HSE gives the (010) surface of TiMo intermetallic (Pmmn, no. 59) (6.7 Å film) a calculated energy band gap of 0.00 eV.
r²SCAN+D3(BJ)-ATM+SOC predicts that Ba₄AsSe₂ (Cmcm, no. 63) has a N(E) within ~0.4 eV of E_F of 0.556 states/eV per atom.
DFT-LDA predicts that a Vac_Mg× center (site 3 of 3) in Mg₅Sc₃ intermetallic (Cmmm, no. 65) (32-atom cell, Mg-rich) (remark: doubtful: it includes the strain energy of another functional's geometry) has a formation energy of 1.68 eV.
r²SCAN gives a Ge_Sn center in silver manganese tin sulfide (Ag₂MnSnS₄) (I-4, no. 82) (1 in 4) a cell length a of 5.798 Å, a c of 11.04 Å, a mean dopant-site bond length (CN = 4) of 2.242 Å and a change in average atomic volume of -1.679 %.
DFT-LDA predicts that a Pt_Ge× center (site 2 of 3) in barium platinum copper germanide (Ba₂Pt₃CuGe₄) (P-4m2, no. 115) (30-atom cell) has a N(E) within ~0.4 eV of E_F of 0.537 states/eV per atom.
HSE predicts that a Mn_Zn center in Zn₂SiO₄-II (1 in 12) has a calculated widest band gap in the vicinity of the Fermi level of 3.561 eV, a calculated gap between the highest occupied and lowest unoccupied levels of 3.561 eV, a net spin magnetic moment per cell of 5 μ_B and a maximum local spin moment of 4.296 μ_B. In the lab, undoped Zn2SiO4 (willemite, R-3) shows a band gap of 5.4 eV.
GGA-PBEsol gives Sb substituting for Ge (site 3 of 3) in LiCo6Ge6 (P-31m) (1 in 18) a substitution energy E_sub of -0.01 eV.
DFT-LDA predicts that the (010) surface of zirconium antimonide (ZrSb) (Cmcm, no. 63) (10.4 Å film) has a N(E) within ~0.2 eV of E_F of 0.761 states/eV per atom.
r²SCAN gives the (110) surface of Pd₇Al₃ intermetallic (C2/m, no. 12) (7.7 Å film) a γ_surf of 1.75 J m⁻².
PET-OMat-S (machine-learned potential) predicts that CaTiSb2 (R3m) has a formation energy of -0.60 eV/atom.
Stillinger-Weber (force field) predicts that Cd₃SSeTe (Cc, no. 9) has a lowest zone-centre optic mode frequency (negative when imaginary) of 66.53 cm⁻¹.
DFT-LDA predicts that Ba₃Pd₂Zn₄ intermetallic (C2/m, no. 12) (remark: without LO-TO splitting) has a top zone-centre optical mode of 181 cm⁻¹.
GGA-PBEsol gives a Vac_Br× center (site 1 of 2) in sodium lead manganese bromide (Na₂PbMnBr₆) (R3, no. 146) (30-atom cell, from the pure elements) a formation energy of 3.19 eV.
DFT-LDA predicts that the (110) surface of Hf5Zn (P4/mmm) (8.9 Å film) has a calculated energy band gap of 0.00 eV.
GFN1-xTB (tight binding) predicts that Al₂In₂NP₃ (Amm2, no. 38) has a volume per atom of 21.4 Å3/atom.
r²SCAN gives Sn substituting for Ge in Sr2Rh5Ge4 (Fmmm) (1 in 12) a cell length a of 5.804 Å, a b of 10.11 Å, a c of 14.35 Å, a mean dopant-site bond length (CN = 5) of 2.635 Å and a change in average atomic volume of 1.241 %.